Calculated properties

| Formula | Space group | System | lab value | Functional | Remark | Result |
|---|---|---|---|---|---|---|
| PbHfF6 | Cmme, orthorhombic | - | - | DFT-HSE06 | - | calculated bandgap 6.63 eV |
| TaWO5(ClO2) | P-1 | - | - | r2SCAN+rVV10 | without LO-TO splitting | highest phonon wavenumber at q = 0 (without LO–TO splitting) 1035 cm⁻¹ |
| thiospinel CuRh2S4 | - | - | - | phonons alone in r2SCAN, at 300 K | - | electron mean free path λ at room temperature (r2SCAN) 1.4 nm |
| PtRhSBr5 | P-1, triclinic | - | - | r2SCAN+rVV10 | - | ΔH_f -0.46 eV per atom |
| CsPdTlAs2 | Cmcm, orthorhombic | gap: HSE06, wavelength: 589, thickness: 500 | - | an independent-particle absorption spectrum (r2SCAN+rVV10, shifted to HSE06's gap) | on HSE06's gap | real part of the complex refractive index at 589 nm 3.18; optical anisotropy Δn (589 nm) 1.219 |
| Cs2TlAs5S9 | P1, triclinic | - | - | DFT-r2SCAN | - | calculated bandgap 1.50 eV |
| ZnP2S3 | P-1 | - | - | r2SCAN+rVV10 with independent particles and HSE06's gap, where absorption reaches 1 per μm | by direct transitions alone, 0.07 eV above the indirect gap | optical absorption edge taken at α = 1 μm⁻¹ 1.66 eV |
| LiBa4N2F3 | C2/m, monoclinic | - | - | DFT-r2SCAN | - | calculated bandgap 1.72 eV |
| LuSeF | Pmmn, orthorhombic | - | - | DFT-HSE06 | - | calculated bandgap 2.84 eV |
| NbO2F | P2_1, monoclinic | - | - | r2SCAN+rVV10 | - | maximum phonon frequency ω_max at the Gamma point (no NAC) 934 cm⁻¹; frequency of the most intense Raman mode in the 120–400 cm⁻¹ range 287 cm⁻¹; Raman efficiency of the most intense line between 120 and 400 cm⁻¹ 76.9 10⁻⁹ per cm and steradian; combined scattering efficiency of all Raman peaks from 120 to 400 cm⁻¹ (longitudinal optical phonons omitted) 231.4 10⁻⁹ per cm and steradian; integrated intensity of the strongest Raman peak between 120 and 400 cm⁻¹ relative to the whole spectrum 1 % |
| CuGa2O4 | P-1 | - | CuGa2O4 (amorphous): optical gap 3.59 eV (film, as-deposited by RF sputtering, not crystallized, Tauc plot) | DFT-r2SCAN | - | calculated bandgap 1.28 eV |
| cubic CsPbCl3 | - | - | - | DFT-r2SCAN | - | r2SCAN high-frequency relative permittivity 3.62 |